Calculations on Ba2Mg3HfZrCo2 (Pm) with DFT-r2SCAN (remark: doubtful: it includes the strain energy of another functional's geometry) yield a formation energy referenced to the P2/m phases of Ba2Mg3Zr2Co2 and Ba2Mg3Hf2Co2 of 0.476 meV atom⁻¹.